Computed values

tetragonal PbCsBr2Cl (P4/mmm) was studied in GGA-PBE, where its me* equals 0.22 m0.

orthorhombic CdCu2La2 (Cmmm) was studied in GGA-PBE, where its density of electronic states g(E) within roughly 0.2 eV on either side of the Fermi level equals 0.926 states/eV per atom.

Within GGA-PBEsol, Mn replacing Zn in rhombohedral PtZnF6 (R-3) (on 1 of 4 sublattice sites) is found to have a cell parameter a of 5.045 angstrom, a cell parameter along the c axis of 13.78 angstrom, an average distance from the impurity site to the 6 nearest atoms of 2.003 angstrom and a change in average atomic volume of 2.086 %.

tetragonal SnZr2GeO8 (I-42m) was studied in GGA-PBEsol, where its atomic volume equals 11 Å³/atom.

Within DFT-LDA, a neutral Be vacancy in wurtzite BeO (P63mc) (36-atom cell, Be-rich) (remark: doubtful: it includes the strain energy of another functional's geometry) is found to have a ΔEf of 9.4 eV.

A (110)-oriented surface of rocksalt cadmium(II) selenide (12.0 Å thick) was studied in RPBE, where its WF equals 4.8 eV.

The (010) surface of Ni2GeSi (P21/m) (5.0 Å film) was studied in PW91, where its density of electronic states g(E) within roughly 0.2 eV on either side of the Fermi level equals 0.426 states/eV per atom.

Within HSE06 hybrid DFT, Sc2In4AlGaN8 (Amm2) (remark: doubtful: the cells may differ in a second way, such as a distortion that only some of them made, so their differences needn't come from the stated change) is found to have a calculated band gap of 1.6 eV.